First-principles data

compound; space group; case; theory; remark; result
MoPt2-type WPt2; -; (001) top surface, current along [100], single crystal with fully diffuse surfaces; r2SCAN + a Boltzmann size-effect model; "not checked against measurements; its bulk resistivity comes from a calculation that missed its lab check"; "electrical resistivity at T = 295 K for a square cross-section interconnect line with 5 nm width 15.4 μΩ cm; electrical resistivity at T = 295 K for a square cross-section interconnect line with 10 nm width 12.1 μΩ cm; electrical resistivity at T = 295 K for a square cross-section interconnect line with 20 nm width 10.5 μΩ cm"
YCoSi2; Cmcm; averaged over orientations, single crystal with fully diffuse surfaces; RPBE + a Boltzmann size-effect model; "not checked against measurements; its bulk resistivity comes from a calculation that missed its lab check"; "electrical resistivity at T = 295 K for a square cross-section interconnect line with 5 nm width 77.2 μΩ cm; electrical resistivity at T = 295 K for a square cross-section interconnect line with 10 nm width 57.6 μΩ cm; electrical resistivity at T = 295 K for a square cross-section interconnect line with 20 nm width 48.0 μΩ cm; electrical resistivity at T = 295 K for a square cross-section interconnect line with 50 nm width 42.7 μΩ cm"
Ta3B4; Immm; (011) top surface, current along [100], single crystal with fully diffuse surfaces; r2SCAN + a Boltzmann size-effect model; "not checked against measurements; its bulk resistivity comes from a calculation that missed its lab check"; "electrical resistivity at T = 295 K for a square cross-section interconnect line with 5 nm width 24.7 μΩ cm; electrical resistivity at T = 295 K for a square cross-section interconnect line with 10 nm width 15.9 μΩ cm; electrical resistivity at T = 295 K for a square cross-section interconnect line with 20 nm width 11.6 μΩ cm"
Pd3Be; Cmcm; (001) top surface, current along [100], single crystal with fully diffuse surfaces; r2SCAN + a Boltzmann size-effect model; "not checked against measurements; its bulk resistivity comes from a calculation that missed its lab check"; "electrical resistivity at T = 295 K for a square cross-section interconnect line with 5 nm width 10.6 μΩ cm; electrical resistivity at T = 295 K for a square cross-section interconnect line with 10 nm width 7.49 μΩ cm; electrical resistivity at T = 295 K for a square cross-section interconnect line with 20 nm width 5.78 μΩ cm"